DFT results

When the product complex of the gas-phase protolysis Rh(EtCp)(chd) + HI → Rh(chd)I + EtCpH (singlet; EtCpH: 1-ethylcyclopentadiene, chd: 1,3-cyclohexadiene) is calculated with ωB97M-V//ωB97X-D3(BJ) (remark: not checked against measurements), the enthalpy relative to the separated reactants at 298 K is -47.6 kJ/mol.

When an O atom (bonded to 2 In and 2 Zn; 3.86 Å from the defect) at two interstitial H from a split H2 (charge 0; as one H on metal and a hydroxyl; the metals nearest to either H are Zn at 1.7 Å, Zn at 1.8 Å, Zn at 2.2 Å, In at 2.6 Å and In at 2.8 Å) in amorphous In-Ga-Zn oxide (In:Ga:Zn = 2:1:3) is calculated with LAK on r2SCAN geometries (remark: such values missed their lab check; a learned potential made the glass), the ¹⁷O quadrupole coupling constant (C_Q) is -2.03 MHz.

We ran rev-vdW-DF2 on N<sub>2</sub>H<sub>4</sub>* → 2 NH<sub>2</sub>* on CH<sub>2</sub>CHCH<sub>2</sub>-precovered Ir(111) (2.9 CH<sub>2</sub>CHCH<sub>2</sub>/nm²) (A = 1.03 nm²) (remark: the layer rearranges into a higher form than its reference, and a lower one may exist) and found that its d(N–N) at the saddle point for the bond being cleaved is 1.82 Å, its ν<sub>imag</sub> of the transition state (magnitude, slab frozen) is 354 cm-1, its net atomic Bader charges summed over the adsorbate in the transition state is 0.05 e and its ZPE correction to the forward barrier is -0.08 eV.

When an interstitial O atom near the interface of a GeO<sub>2</sub> layer on Ge(001) (1.2 Å into the Ge from interface 1, bonded to 2 Ge at charge 0 and to 2 Ge at charge -2, E<sub>F</sub> at the Ge VBM, vs. O<sub>2</sub> molecules) is calculated with hybrid DFT (HSE06) (remark: one site in one model; not converged with the cell's size; not checked against measurements), the formation energy of the 0 charge state is -2.11 eV.

We ran ωB97M-V//ωB97X-D3(BJ) on the gas-phase dissociation NbF4(NHtBu)⁺ → NbF3(NHtBu) + F⁺ (remark: not checked against measurements; the ion is at best metastable) and found that its ΔE of dissociation at 0 K is 13.62 eV.

We ran HSE06-D3(BJ)//r2SCAN+rVV10 on the ligand transfer F* + CH3COCl → Cl* + CH3COF, which hands Cl to a top Zr atom (originally bonded to 6 F) on β-ZrF4(100) (1.54 nm² cell) (remark: r2SCAN+rVV10 missed its lab check on barriers; a higher saddle may lie on the way; a lower path may exist) and found that its intrinsic activation energy (relative to the adsorbed reactant) is 0.94 eV, its transition-state energy relative to the separated reactants is -0.24 eV, its reverse activation barrier relative to an intermediate is 0.12 eV and its overall barrier including desorption (largest rise from any state to a later one) is 1.20 eV.

We ran r2SCAN+rVV10 on the reaction Ti-O + NH3 → Ti-NH2 + H-O of one molecule with one Ti-O bond in SrTiO<sub>3</sub> (amorphous) (lowest value found among bonds of this type) (remark: barely checked against measurements; a learned potential made the glass; probably about 0.2 eV too low, to judge by coupled cluster on molecules; the search is unsure in glasses with a metal; the attacked bond doesn't fully break) and found that its transition-state energy relative to the gas-phase molecule and pristine glass is 0.12 eV.

When a surface O atom (bonded to H and Si, and to Ga of the adsorbate; level with the adsorbate-free surface's top heavy atom) beside the adsorbed product of the step O-Ga(NMe2)2* + H → O-Ga(NMe2)* + HNMe2 (earlier: Ga(NMe2)3 monomer binds at O-H and loses NMe2 as HNMe2) on α-cristobalite SiO<sub>2</sub> (101) with silanol number α<sub>OH</sub> = 4.9 nm⁻² (single silanols) (at a coverage of 0.61/nm²) is calculated with r2SCAN+rVV10 (remark: the product may have lower forms), the internuclear distance of the oxygen-hydrogen bond is 0.97 Å, the internuclear distance of the oxygen-silicon bond is 1.67 Å and the O–Ga(ads) bond length is 2.21 Å.

We ran rev-vdW-DF2 on the band of the antisymmetric deformation of SiH3 bonded to O (mixed with the O-Si stretch of SiH3 bonded to O; 2 modes per cell) at the reacting site after the step O-H* + SiH3(NSi2H6) → O-SiH3* + disilazane on hydroxylated α-Al2O3(0001), with 15.3 bridging OH per nm² (1.4 nm² cell) (remark: such values missed their lab check in r2SCAN+rVV10; the product may have lower forms) and found that its intensity-weighted ⟨ν̃_harm⟩ is 922 cm-1.

We ran rev-vdW-DF2 on RuH(PF<sub>3</sub>)* dissociation to Ru(PF<sub>3</sub>)* + H* on the RuAl(110) surface exposing both Al and Ru (remark: this method missed its lab check; a ligand is bound by another atom than usual; the barrier may be far too high, as the path may not begin at the reactant's lowest pose) and found that its intrinsic activation energy of the surface step, from the adsorbed reactant is 0.53 eV.

We ran DFT (r2SCAN) on an O atom (bonded to 2 In and 1 Ga; 2.71 Å from the defect) at an O vacancy with one H 3.6 Å away (charge -1; as H on metal; the missing O was bonded to 2 In and 1 Zn; the metals nearest to the vacant site are Zn at 1.4 Å, Ga at 1.5 Å, In at 2.4 Å, Zn at 2.9 Å and Zn at 3.5 Å) in amorphous InGaZnO<sub>4</sub> quenched at 3 K/ps (remark: not checked against measurements; a learned potential made the glass; metals trap two of the electrons, and in HSE06 such forms are almost never as stable as charge +1; without the cell's charged background, about 0.2 eV higher per unit of positive charge; with the core hole its sign may differ) and found that its ΔE<sub>B</sub>(O 1s, initial state) with respect to the pristine-film O average is 0.01 eV and its O 1s binding energy shift in the initial-state approximation, relative to the same atom without the defect is -0.03 eV.

We ran r2SCAN+rVV10 on rev-vdW-DF2 geometries on an ordered monolayer of the phosphonic acid C6H2F5O3P (R-PO(OH)2 → RPO3H* + ½ H2, R = pentafluorophenyl) on unmodified silver (111) (3.47 molecules/nm², 2 per cell) (remark: not checked against measurements) and found that its average reaction energy per adsorbate (uncoated surface and gas as reference, negative = favourable) is -1.84 eV and its substrate work function before coating is 4.52 eV.

We ran PW6B95-D3(BJ)//ωB97X-D3(BJ) on the product complex of the vapor-phase ligand redistribution CrO<sub>2</sub>Cl<sub>2</sub> + AlI<sub>3</sub> → CrO<sub>2</sub>ClI + AlClI<sub>2</sub> (multiplicity = 1) (remark: not checked against measurements) and found that its enthalpy relative to the separated reactants at 298 K is -113.4 kJ/mol.

When a free-standing (001) film of 8 cation layers cut from polar orthorhombic (Pca21) Hf0.5Zr0.5O2 (polar axis c, Hf and Zr in alternate planes, with 1 × (OH⁻ added on the positive face and H⁺ added on the negative face) per 26 Å² cell) is calculated with HSE06 on r2SCAN+rVV10 geometries (remark: not checked against measurements; rough, as the bare film leaves this phase), the total-energy change per pair of compensating surface charges, relative to the bare film, with H<sub>2</sub>O consumed (negative if favored) is -0.175 eV.

When osmium interstitial migration in ZrC (zirconium carbide) (Fm-3m) is calculated with DFT (r2SCAN) (remark: not checked against measurements), the 3D migration barrier is 1.03 eV and the transition-state solution energy of Os, highest saddle, vs. elemental bulk Os is 9.23 eV.

We ran DFT (r2SCAN) on an O atom (bonded to 1 Ga and 2 Zn; 3.09 Å from the defect) at an O vacancy (charge +2; the missing O was bonded to 3 In and 1 Ga; nearest metals In at 2.4 Å, In at 2.5 Å, Ga at 2.6 Å, In at 2.8 Å and Zn at 3.4 Å) in amorphous In-Ga-Zn oxide (In:Ga:Zn = 5:1:6) (remark: not checked against measurements; a learned potential made the glass; without the cell's charged background, about 0.2 eV higher per unit of positive charge; with the core hole its sign may differ) and found that its ΔE<sub>B</sub>(O 1s, initial state) with respect to the pristine-film O average is 0.30 eV and its O 1s binding energy shift in the initial-state approximation, relative to the same atom without the defect is 0.29 eV.